Simulation summary

[DFT-LDA] orthorhombic La₃ScS₄ (Cmmm, No. 65): density of states within about 0.2 eV of the Fermi level = 0.569 states/eV per atom
[MS1] tetragonal Sr₂TiNbO₆ (I4/m, No. 87): density of states within about 0.2 eV of the Fermi level = 0.221 states/eV per atom
[DFT-LDA] tetragonal ZrGa₂Al₃ (P-4m2, No. 115): density of states within about 0.2 eV of the Fermi level = 0.385 states/eV per atom
[HSE03] hexagonal MgTi₅ (P-6m2, No. 187), 15 GPa: density of states within about 0.2 eV of the Fermi level = 0.569 states/eV per atom
[vdW-DF3-opt1] tetragonal Pt₅SnSb (P4/mmm, No. 123): density of states within about 0.2 eV of the Fermi level = 0.444 states/eV per atom
[BEEF-vdW] rhombohedral ReB₂ (R-3m, No. 166), +1.6% isotropic strain within the (10-10) plane: density of states within about 0.2 eV of the Fermi level = 0.315 states/eV per atom, energy relative to the unstrained cell = 9.410 meV/atom, mean in-plane stress, positive in tension = 10.10 GPa
[r2SCAN meta-GGA] orthorhombic V₅Pd (Cmmm, No. 65): density of states within about 0.2 eV of the Fermi level = 0.857 states/eV per atom
[HSE06 hybrid DFT] tetragonal RhPt₂Mg₃ (P4/mmm, No. 123): density of states within about 0.2 eV of the Fermi level = 0.173 states/eV per atom